Calculated properties

crystal & system & functional & remark & result \\
\hline
thermal MoCl₄–SiHCl₃–H₂ ABC ALD cycle for MoSi₂ on the Mo/Si-terminated (110) face of tetragonal MoSi₂ & doses: 10 Pa for 2 s then 100 Pa for 10 s then 100 Pa for 10 s, with 5 s purges & a mean-field microkinetic model on rev-vdW-DF2 (worse than guessing on published processes) & this model missed its lab check; some by-products' volatility is assumed; self-limited growth & net Mo atom uptake per ALD cycle at 200 °C 3.8 atoms/nm²; net Si atom uptake per ALD cycle at 200 °C 7.7 atoms/nm² \\
thermal ALD of Mo2N on Mo/N-terminated β-Mo2N(001) from Mo(CO)6, then NH3, then H2 & doses: 10 Pa for 2 s then 100 Pa for 10 s then 100 Pa for 10 s, with 5 s purges & a mean-field microkinetic model on RPBE//rev-vdW-DF2 (worse than guessing on published processes) & this model missed its lab check; the model lacks some of a nitride's states, so a lack of growth may be false; growth from the precursor alone may be false; the model has no sink for the precursor's carbon, so any that stays limits growth; saturation is unsure, as dense layers rebuild the surface; unlimited, CVD-like growth from an endless supply of gas, with solid Mo2C favoured; the precursor alone deposits more if its residues can form a compound; not yet steady & net Mo atom uptake per ALD cycle at 400 °C 6.8 atoms/nm²; net N atom uptake per ALD cycle at 400 °C 4.0 atoms/nm² \\